DFT results

| Compound | System | Functional | Remark | Quadrupole coupling C_Q of ¹⁷O [MHz] | Field-gradient asymmetry η |
|---|---|---|---|---|---|
| InGaZnO₄ with an amorphous structure | O atom (bonded to 1 In and 2 Zn; 3.52 Å from the defect) at interstitial H (charge -1; as a hydroxyl; nearest metals Zn at 2.2 Å, Zn at 2.3 Å, Ga at 2.4 Å, In at 2.7 Å and In at 3.0 Å) | r2SCAN | such values missed their lab check; a learned potential made the glass; it may ionize in a larger cell; metals trap two of the electrons, and in HSE06 such forms are almost never as stable as charge +1; includes a lasting rearrangement of the glass | 4.63 | 0.38 |